(110)-oriented Zr₂Ti₂CrN₅ surface (#139), slab thickness = 6.6 Å | r²SCAN+rVV10 | work function Φ: 2.7 eV
(001)-oriented Ag₈In surface (#139), slab thickness = 6.2 Å | r²SCAN+SOC | work function Φ: 4.2 eV
(001)-oriented Ca₄IrCu surface (#15), slab thickness = 10.6 Å | r²SCAN+D3(BJ)-ATM+SOC | work function Φ: 2.7 eV
(101̄0)-oriented MgSc₃In₂ surface (#164), slab thickness = 8.6 Å | r²SCAN | work function Φ: 3.7 eV